{"compound": "orthorhombic PdSeS", "space_group": "No. 29", "system": "+0.8% (001) biaxial strain", "method": "rev-vdW-DF2", "half-trace of the in-plane stress tensor (compression negative) [GPa]": 0.157}